Calculated properties

With r²SCAN+U, we obtain for PbMnTeO6 in P312 a nearest-neighbour bond length d(Mn–O) of 1.91 Å, a nearest-neighbour bond length d(Te–O) of 1.93 Å and a nearest-neighbour bond length d(Pb–O) of 2.55 Å.
With r2SCAN, we obtain for the rhodium gallium germanide Rh4Ga3Ge in P4/mmm a nearest-neighbour bond length d(Rh–Ga) of 2.61 Å and a nearest-neighbour bond length d(Rh–Ge) of 2.61 Å.
With r2SCAN, we obtain for BaNi4In6 in I-42m a distance between nearest nickel atoms of 2.55 Å, a nearest-neighbour bond length d(Ni–In) of 2.60 Å and a nearest-neighbour bond length d(Ba–In) of 3.35 Å.
With r2SCAN, we obtain for MgCuH3 in Ama2 a nearest-neighbour bond length d(Cu–H) of 1.60 Å and a nearest-neighbour bond length d(Mg–H) of 1.91 Å.
Calculations on the potassium neodymium yttrium sulfide K2NdYS4 in P2/m with r²SCAN+rVV10 yield a nearest-neighbour bond length d(Y–S) of 2.77 Å, a nearest-neighbour bond length d(Nd–S) of 2.84 Å and a nearest-neighbour bond length d(K–S) of 3.15 Å.
With r2SCAN, we obtain for the La-Pd-Al compound LaPd4Al6 in P-6m2 a nearest-neighbour bond length d(Pd–Al) of 2.53 Å and a nearest-neighbour bond length d(La–Pd) of 3.28 Å.
Calculations on Pd8AsTe2 in C2/m with r2SCAN yield a nearest-neighbour bond length d(Pd–As) of 2.53 Å and a nearest-neighbour bond length d(Pd–Te) of 2.64 Å.
With r²SCAN+U, we obtain for the mercury cadmium manganese oxide Hg2CdMnO6 in P-1 a nearest-neighbour bond length d(Mn–O) of 1.62 Å, a nearest-neighbour bond length d(Hg–O) of 2.00 Å and a nearest-neighbour bond length d(Cd–O) of 2.25 Å.
Calculations on Nb4OTe9I4 in C2/c with r²SCAN+rVV10 yield a nearest-neighbour bond length d(Nb–O) of 1.98 Å, a distance between nearest tellurium atoms of 2.72 Å, a nearest-neighbour bond length d(Nb–I) of 2.82 Å and a nearest-neighbour bond length d(O–Te) of 2.85 Å.
With r²SCAN+U+rVV10, we obtain for the nickel cobalt oxide NiCo2O6 in C2/m a nearest-neighbour bond length d(Ni–O) of 1.85 Å and a nearest-neighbour bond length d(Co–O) of 1.86 Å.
With r2SCAN, we obtain for the Zr-Fe-Rh compound Zr4Fe3Rh in Pmmm a nearest-neighbour bond length d(Zr–Fe) of 2.73 Å and a nearest-neighbour bond length d(Zr–Rh) of 2.80 Å.
With r2SCAN, we obtain for CoAg3Al6 in P3m1 a nearest-neighbour bond length d(Co–Al) of 2.36 Å and a nearest-neighbour bond length d(Ag–Al) of 2.53 Å.
With r2SCAN, we obtain for CrFe2Ir9 in P4/mmm a nearest-neighbour bond length d(Fe–Ir) of 2.66 Å, a nearest-neighbour bond length d(Cr–Ir) of 2.68 Å and a distance between nearest iridium atoms of 2.68 Å.
With r2SCAN, we obtain for the Fe-Ir-Zn compound Fe2Ir3Zn in P4/mmm a nearest-neighbour bond length d(Fe–Ir) of 2.57 Å and a nearest-neighbour bond length d(Ir–Zn) of 2.63 Å.
With r2SCAN, we obtain for the Ca-In-Sn compound Ca4In2Sn5 in P2/m a distance between nearest indium atoms of 2.91 Å, a nearest-neighbour bond length d(In–Sn) of 3.01 Å, a distance between nearest tin atoms of 3.17 Å and a nearest-neighbour bond length d(Ca–Sn) of 3.29 Å.
With r2SCAN, we obtain for the Cr-Ir compound CrIr3 in P63/mmc a nearest-neighbour bond length d(Cr–Ir) of 2.66 Å.
With r2SCAN, we obtain for the strontium rhodium titanium oxide Sr4RhTi3O12 in C2/m a nearest-neighbour bond length d(Ti–O) of 1.93 Å, a nearest-neighbour bond length d(Rh–O) of 1.96 Å and a nearest-neighbour bond length d(Sr–O) of 2.65 Å.
With r2SCAN, we obtain for the Nb-Pt-Au-Zn compound NbPtAuZn in P4mm a nearest-neighbour bond length d(Pt–Zn) of 2.67 Å, a nearest-neighbour bond length d(Au–Zn) of 2.77 Å and a nearest-neighbour bond length d(Nb–Pt) of 2.81 Å.
With r2SCAN, we obtain for the Ti-Ta-Nb compound Ti8TaNb2 in C2/m a nearest-neighbour bond length d(Ti–Nb) of 2.70 Å, a distance between nearest titanium atoms of 2.77 Å and a nearest-neighbour bond length d(Ti–Ta) of 2.79 Å.
Calculations on the platinum zinc silicide Pt4ZnSi3 in Pm with r2SCAN yield a nearest-neighbour bond length d(Pt–Si) of 2.38 Å and a nearest-neighbour bond length d(Pt–Zn) of 2.54 Å.
Calculations on the lanthanum iridium silicide LaIrSi in P21/c with r2SCAN yield a nearest-neighbour bond length d(Ir–Si) of 2.33 Å and a nearest-neighbour bond length d(La–Ir) of 2.95 Å.
With r2SCAN, we obtain for CaPdAlSi2 in I-4m2 a distance between nearest silicon atoms of 2.35 Å, a nearest-neighbour bond length d(Al–Si) of 2.51 Å, a nearest-neighbour bond length d(Pd–Si) of 2.51 Å and a nearest-neighbour bond length d(Ca–Si) of 3.12 Å.
Calculations on the lanthanum silver silicide La5AgSi3 in P-62m with r2SCAN yield a distance between nearest silver atoms of 2.85 Å, a nearest-neighbour bond length d(La–Ag) of 3.11 Å, a nearest-neighbour bond length d(La–Si) of 3.12 Å and a distance between nearest lanthanum atoms of 3.15 Å.
Calculations on RbPu(AsO4)2 in C2/m with r²SCAN+U yield a nearest-neighbour bond length d(As–O) of 1.63 Å, a nearest-neighbour bond length d(Pu–O) of 2.12 Å and a nearest-neighbour bond length d(Rb–O) of 3.26 Å.
Calculations on the lithium nickel germanide Li2Ni3Ge2 in R-3m with r2SCAN yield a nearest-neighbour bond length d(Ni–Ge) of 2.32 Å, a distance between nearest nickel atoms of 2.53 Å and a distance between nearest lithium atoms of 2.60 Å.
Calculations on AgIrF6 in R-3 with r2SCAN yield a nearest-neighbour bond length d(Ir–F) of 1.90 Å and a nearest-neighbour bond length d(Ag–F) of 2.36 Å.
With r²SCAN+U, we obtain for Ag4Cu2F9 in C2/c a nearest-neighbour bond length d(Cu–F) of 1.87 Å and a nearest-neighbour bond length d(Ag–F) of 2.19 Å.
Calculations on the bismuth niobium oxide Bi5Nb3O15 in Pnc2 with r²SCAN+rVV10 yield a nearest-neighbour bond length d(Nb–O) of 1.77 Å and a nearest-neighbour bond length d(Bi–O) of 2.11 Å.
With r2SCAN, we obtain for Zr3TaCr8 in R3m a distance between nearest chromium atoms of 2.46 Å, a nearest-neighbour bond length d(Zr–Cr) of 2.89 Å and a nearest-neighbour bond length d(Ta–Cr) of 2.90 Å.
With r²SCAN+rVV10, we obtain for the rubidium potassium arsenide Rb2KAs2 in C2/c a distance between nearest arsenic atoms of 2.40 Å, a nearest-neighbour bond length d(K–As) of 3.37 Å and a nearest-neighbour bond length d(Rb–As) of 3.53 Å.
Calculations on the potassium neodymium terbium selenide K2NdTbSe4 in P2/m with r²SCAN+rVV10 yield a nearest-neighbour bond length d(Tb–Se) of 2.89 Å, a nearest-neighbour bond length d(Nd–Se) of 2.96 Å and a nearest-neighbour bond length d(K–Se) of 3.26 Å.
With r²SCAN+rVV10, we obtain for Gd2H2ICl3 in P3m1 a nearest-neighbour bond length d(Gd–H) of 2.22 Å, a nearest-neighbour bond length d(Gd–Cl) of 2.81 Å, a nearest-neighbour bond length d(H–Cl) of 2.82 Å and a nearest-neighbour bond length d(H–I) of 3.08 Å.